{"compound": "tetragonal sodium tetraiodoindate", "space_group": "I-4, #82", "method": "DFT (PBEsol)", "elastic constant C44 [GPa]": 1.13}
{"compound": "trigonal VNiInBr6", "space_group": "P312, #149", "method": "SevenNet-l3i5 (machine-learned potential)", "remark": "not the ground state; doubtful: it relaxed to a cell whose proportions differ from the given one's by over 8%", "elastic constant C44 [GPa]": 8.23, "Poisson's ratio (Hill average)": 0.258, "longitudinal speed of sound in a polycrystal [km/s]": 2.601, "transverse speed of sound in a polycrystal [km/s]": 1.487, "elastic Debye temperature [K]": 159.7}
{"compound": "tetragonal SnNiBaGe2", "space_group": "I4mm, #107", "method": "MACE-MPA-0 (machine-learned potential)", "elastic constant C44 [GPa]": 34.43, "Poisson's ratio (Hill average)": 0.282, "longitudinal speed of sound in a polycrystal [km/s]": 4.026, "transverse speed of sound in a polycrystal [km/s]": 2.217, "elastic Debye temperature [K]": 259.2}
{"compound": "tetragonal RhZrHf2", "space_group": "P4/mmm, #123", "method": "PET-MAD-S 1.6 (machine-learned potential)", "elastic constant C44 [GPa]": 62.40, "Poisson's ratio (Hill average)": 0.317, "longitudinal speed of sound in a polycrystal [km/s]": 3.768, "transverse speed of sound in a polycrystal [km/s]": 1.952, "elastic Debye temperature [K]": 240.1}
{"compound": "rhombohedral In7NAs6", "space_group": "R3m, #160", "method": "SevenNet-l3i5 (machine-learned potential)", "elastic constant C44 [GPa]": 18.30, "Poisson's ratio (Hill average)": 0.347, "Vickers hardness (empirical estimate) [GPa]": 2.671, "longitudinal speed of sound in a polycrystal [km/s]": 3.711, "transverse speed of sound in a polycrystal [km/s]": 1.797, "elastic Debye temperature [K]": 199.3}
{"compound": "trigonal Al2NbZr3C2", "space_group": "P3m1, #156", "method": "PET-OMat-S (machine-learned potential)", "elastic constant C44 [GPa]": 91.33, "Poisson's ratio (Hill average)": 0.218, "longitudinal speed of sound in a polycrystal [km/s]": 6.705, "transverse speed of sound in a polycrystal [km/s]": 4.026, "elastic Debye temperature [K]": 518.9}
{"compound": "tetragonal CaFI", "space_group": "P4/nmm, #129", "method": "PET-MAD-S 1.6 (machine-learned potential)", "elastic constant C44 [GPa]": 9.57, "Poisson's ratio (Hill average)": 0.199, "longitudinal speed of sound in a polycrystal [km/s]": 3.205, "transverse speed of sound in a polycrystal [km/s]": 1.965, "elastic Debye temperature [K]": 221.3}
{"compound": "rhombohedral ordered Mg0.5Cd0.25Zn0.25O", "space_group": "R3m, #160", "method": "MACE-MPA-0 (machine-learned potential)", "elastic constant C44 [GPa]": 59.53, "Poisson's ratio (Hill average)": 0.301, "longitudinal speed of sound in a polycrystal [km/s]": 6.550, "transverse speed of sound in a polycrystal [km/s]": 3.493, "elastic Debye temperature [K]": 526.6}
{"compound": "tetragonal ZnFe6Ge", "space_group": "P4/mmm, #123", "method": "PET-OMat-S (machine-learned potential)", "elastic constant C44 [GPa]": 105.7, "Poisson's ratio (Hill average)": 0.322}
{"compound": "tetragonal Ag3YP", "space_group": "P4mm, #99", "method": "PET-OMat-S (machine-learned potential)", "elastic constant C44 [GPa]": 29.51, "Poisson's ratio (Hill average)": 0.290, "longitudinal speed of sound in a polycrystal [km/s]": 4.126, "transverse speed of sound in a polycrystal [km/s]": 2.243, "elastic Debye temperature [K]": 273.6}
{"compound": "tetragonal RuCaN", "space_group": "P42/mmc, #131", "method": "PET-OMAD-S (machine-learned potential)", "elastic constant C44 [GPa]": 48.72, "Poisson's ratio (Hill average)": 0.276, "longitudinal speed of sound in a polycrystal [km/s]": 6.083, "transverse speed of sound in a polycrystal [km/s]": 3.381, "elastic Debye temperature [K]": 451.3}
{"compound": "rhombohedral SnRbSb", "space_group": "R3m, #160", "method": "PET-OMat-S+D3(BJ) (machine-learned potential)", "elastic constant C44 [GPa]": 15.04, "Poisson's ratio (Hill average)": 0.233, "longitudinal speed of sound in a polycrystal [km/s]": 3.052, "transverse speed of sound in a polycrystal [km/s]": 1.802, "elastic Debye temperature [K]": 176.1}